GdScO3 (P63/mmc) / r2SCAN / magnetic moment: 1.4 μB/atom
Sr2NiCuP2 (P-6m2) / HISS / lowest optical phonon at the zone centre (negative if imaginary): 95.73 cm⁻¹
barium bismuth sulfide (BaBi₂S₄) (Cmcm), keeping the SrBi₂S₄ lattice / HSE06 / computed band gap: 1.5 eV
C₁₂H₁₂N₂Te₂ (P1̄), pressurized to 6 GPa / TASK / hole mass (harmonic mean over directions): 0.799 m_e
intermetallic IrNi₄ (I4/mmm) / HSE06 / density of states within about 0.2 eV of the Fermi level: 0.476 states/eV per atom / spin polarisation near the Fermi level: -33.48 % / largest spin moment on one atom: 1.004 μB
ScRe5 (C2/m) / HISS / volume: 15 Å³/atom
intermetallic Co₆Sn₅Al (Cmmm), ferromagnetic (001) sheets with alternating magnetization / r2SCAN / density: 9.194 g/cm³ / mean distance to the nearest neighbour: 2.627 Å
BaSiO₃ (P2₁2₁2₁), (001) in-plane biaxial strain of -1.2% / SCAN0 / computed band gap: 7.4 eV